Computed values

Crystal  Symmetry  Method  Volume [Å³ per atom]
Cd(BF4)Br  C2/m  r²SCAN+rVV10  16.1
tin iridium telluride SnIrTe  P2₁, #4  r²SCAN  22.7
scandium iron carbide ScFeC  C2/m, #12  r²SCAN  11.7
Co3RuIr3  P63/m  r²SCAN  12.9
Nb₅Ru₆Ga intermetallic  C2/m, #12  r²SCAN  15.4
Ba2MgUSe5  Cmc21  r²SCAN+rVV10  29.6
lithium actinium copper antimonide LiAcCu₂Sb₂  P3̄m1, #164  r²SCAN  22.0
cobalt ruthenium oxide CoRuO₄  I4₁md, #109  r²SCAN+U  9.6